DFT results

Crystal; Space group; Theory; Volume [Å³ per atom]
ScRh₄Be₆; P6̄m2, No. 187; r2SCAN; 12
RbNaSb2S4; P2/c; r2SCAN+rVV10; 27
Tc₂CH; P6₃/mmc, No. 194; r2SCAN; 9
Sr₂NbO₄; P4/mmm, No. 123; r2SCAN+rVV10; 15
Ta₂NbN₃; P6̄2m, No. 189; r2SCAN; 11
RbCuTiTe3; C2221; r2SCAN; 34
OsBe₃; I4/mmm, No. 139; r2SCAN; 9
Hg₃HfCl₆; P1̄, No. 2; rev-vdW-DF2; 27